Calculated properties

compound & system & functional & remark & mean Bader charge ⟨q_O⟩ of its bonding partners before the recoil [e] \\
\hline
(1̄11) surface of monoclinic HfO₂, originally clean, then Cl-substituted (O replaced by 2 Cl, 0.8 per nm²) & recoil ejection of HfCl from the surface, kick along the outward normal to the group HfCl as a whole with ligands that it shared with its neighbours, which has 6 Hf-O and 1 Cl-Hf bonds to the surface and whose Hf lies 2.45 Å below the highest atom, 1.31 nm² cell at 0 K & DFT (r2SCAN) & - & -1.32 \\
fluorinated monoclinic ZrO₂(1̄11) at a coverage of 18.0 F nm⁻² & recoil ejection of ZrF from the surface, kick along the outward normal to the group ZrF as a whole, which has 3 Zr-O and 4 Zr-F bonds to the surface and whose Zr lies 1.80 Å below the highest atom, 1.33 nm² cell at 0 K & DFT (r2SCAN) & - & -1.29 \\
a-InGaZnO₄ with OH (reconstructed) + 5.2 HCl nm⁻² & recoil ejection of ZnCl from the surface, kick along the outward normal to the group ZnCl as a whole, which has 1 Zn-O and 2 Zn-Cl bonds to the surface and whose Zn lies 1.47 Å below the highest atom, 1.16 nm² cell at 0 K & DFT (r2SCAN) & a learned potential made the glass & -1.29 \\